{"formula": "CaF2-type PtGa₂", "case": "-0.8% (001) biaxial strain", "xc": "DFT-PBE", "remark": "without LO-TO splitting", "highest zone-center phonon [cm⁻¹]": 167}
{"formula": "ordered Mg₀.₅Cd₀.₅SnO₃", "sg": "No. 146", "xc": "MACE-MPA-0 (machine-learned potential)", "remark": "without LO-TO splitting", "highest zone-center phonon [cm⁻¹]": 601}